When B replacing Si (next to 4 Si) in GeSi2 [#10] (6.25% B) is calculated with GGA-PBEsol, the calculated largest Eg near the Fermi energy is 0.286 eV and the calculated HOMO-LUMO energy gap ΔEHL is 0.000 eV.

We ran HSE on As replacing Se in a sheet of GeSSe (12.5% As) and found that its calculated largest Eg near the Fermi energy is 0.935 eV and its calculated HOMO-LUMO energy gap ΔEHL is 0.000 eV.

We ran HSE on Co replacing Si (site 3 of 4) in ordered Si0.5Ge0.5 [#146] (1 in 24) and found that its calculated largest Eg near the Fermi energy is 0.205 eV, its calculated HOMO-LUMO energy gap ΔEHL is 0.063 eV, its total magnetization of the cell is 1 Bohr magnetons and its maximum local spin moment is 1.780 Bohr magnetons. As measured, Si0.5Ge0.5 (alloy, amorphous) has an optical gap of 1.43 eV (film, hydrogenated a-Si,Ge:H, about 50 at.% Ge, magnetron sputtered, Tauc plot).

When ZrSnPt2S8 [#164] is calculated with HLE17, the calculated largest Eg near the Fermi energy is 0.817 eV and the calculated HOMO-LUMO energy gap ΔEHL is 0.817 eV.

When MgCr3VS8 [#160] is calculated with HSEsol, the calculated largest Eg near the Fermi energy is 0.909 eV, the calculated HOMO-LUMO energy gap ΔEHL is 0.909 eV and the maximum local spin moment is 3.016 Bohr magnetons.

When an ultrathin sheet of CuB2C8N8 (copper(II) tetracyanoborate) is calculated with HSE, the calculated largest Eg near the Fermi energy is 4.664 eV, the calculated HOMO-LUMO energy gap ΔEHL is 4.664 eV and the maximum local spin moment is 0.815 Bohr magnetons.

We ran HSE on Co replacing Rh in a sheet of RhAlCl6 (1 in 4) and found that its calculated largest Eg near the Fermi energy is 3.240 eV and its calculated HOMO-LUMO energy gap ΔEHL is 3.240 eV.

We ran GGA-PBEsol on a neutral B vacancy defect (site 5 of 6) in B6As5Sb [#6] (48-atom cell) and found that its calculated largest Eg near the Fermi energy is 0.421 eV and its calculated HOMO-LUMO energy gap ΔEHL is 0.000 eV.

We ran HSE06+D3(BJ) on Bi replacing Se (site 3 of 4) in AuPSe4 [#2] (1 in 24) and found that its calculated largest Eg near the Fermi energy is 0.830 eV and its calculated HOMO-LUMO energy gap ΔEHL is 0.000 eV.

When Cd replacing Hg in AgCuHgSiSe4 [#82] (1 in 4) is calculated with HSE, the calculated largest Eg near the Fermi energy is 0.941 eV and the calculated HOMO-LUMO energy gap ΔEHL is 0.941 eV.

We ran r²SCAN on ordered In0.375Ga0.25Al0.375N [#35] and found that its calculated largest Eg near the Fermi energy is 1.523 eV and its calculated HOMO-LUMO energy gap ΔEHL is 1.523 eV.

We ran HSE06+D3(BJ) on ordered ZrBr0.5Cl2.5 [#38] and found that its calculated largest Eg near the Fermi energy is 2.097 eV and its calculated HOMO-LUMO energy gap ΔEHL is 1.109 eV.